NaFe4S4 (P1)
functional: r2SCAN+rVV10
heat of formation: -0.63 eV atom⁻¹

PbIn<sub>2</sub>Te<sub>4</sub> (P-3m1)
functional: r2SCAN+rVV10
heat of formation: -0.38 eV atom⁻¹

Rb<sub>3</sub>NiF<sub>5</sub> (P4/mmm)
functional: r2SCAN+U
heat of formation: -2.77 eV atom⁻¹

potassium thioantimonate (I-43m)
functional: r²SCAN
heat of formation: -1.07 eV atom⁻¹

NaAlS<sub>2</sub> (I4/mcm)
functional: r2SCAN+rVV10
heat of formation: -1.38 eV atom⁻¹

cesium aluminate (Fd-3m)
functional: HSE
heat of formation: -2.59 eV atom⁻¹

LiMnF<sub>4</sub> (C2/c)
functional: r2SCAN+U+rVV10
heat of formation: -2.90 eV atom⁻¹

Ca<sub>2</sub>CoO<sub>4</sub> (Fd-3m)
functional: r2SCAN+U
heat of formation: -2.17 eV atom⁻¹